Q: What does r2SCAN+rVV10 give for WMo6 (Fmmm, no. 69)?
A: The density of states within about 0.2 eV of the Fermi level is 0.518 states/eV per atom.

Q: What does PBE give for NbMoN2 (P4/mmm, no. 123)?
A: The density of states within about 0.2 eV of the Fermi level is 0.627 states/eV per atom and the mean Fermi velocity is 5.303 10⁵ m/s.

Q: What does r²SCAN give for NbW2Ge3Si3 (I4mm, no. 107) (+2% biaxial strain in the (100) plane, other dimensions held)?
A: The density of states within about 0.2 eV of the Fermi level is 0.242 states/eV per atom and the mean in-plane stress, positive in tension is 8.390 GPa.

Task: estimate the WC result for HfCr2N3 (I4/mmm, no. 139).
Answer: density of states within about 0.2 eV of the Fermi level 0.436 states/eV per atom, spin polarisation near the Fermi level 34.37 % and largest spin moment on one atom 2.428 μB

Task: estimate the RPBE result for body-centered cubic rubidium.
Answer: density of states within about 0.2 eV of the Fermi level 0.928 states/eV per atom and mean Fermi velocity 7.400 10⁵ m/s

Q: What does LDA (VWN) give for WMo2 (Fmmm, no. 69)?
A: The density of states within about 0.2 eV of the Fermi level is 0.560 states/eV per atom and the mean Fermi velocity is 7.570 10⁵ m/s.

Task: estimate the PBE+D3 result for ordered CdS0.75Se0.25 (C2/m, no. 12) (-0.5% biaxial strain in the (001) plane).
Answer: density of states within about 0.2 eV of the Fermi level 0.062 states/eV per atom

Task: estimate the rev-vdW-DF2 result for TaReS2Te2 (P3m1, no. 156).
Answer: density of states within about 0.2 eV of the Fermi level 0.877 states/eV per atom

Q: What does PBE give for LaScIn6 (P4/mmm, no. 123) (+1.2% biaxial strain in the (001) plane) (remark: doubtful)?
A: The density of states within about 0.2 eV of the Fermi level is 0.478 states/eV per atom.

Q: What does AM05 give for MgAl (R-3m, no. 166) (+1% uniaxial strain along [1-100])?
A: The density of states within about 0.2 eV of the Fermi level is 0.412 states/eV per atom and the mean Fermi velocity is 11.79 10⁵ m/s.

Task: estimate the PBEsol result for IrSn2 (Fm-3m, no. 225) (at 2 GPa).
Answer: density of states within about 0.2 eV of the Fermi level 0.414 states/eV per atom and mean Fermi velocity 7.826 10⁵ m/s

Task: estimate the PBEsol result for ordered W0.125Mo0.875 (P2/m, no. 10) (+2.4% shear strain between [001] and [010]).
Answer: density of states within about 0.2 eV of the Fermi level 0.631 states/eV per atom, energy relative to the unstrained cell 3.142 meV/atom and shear stress 2.838 GPa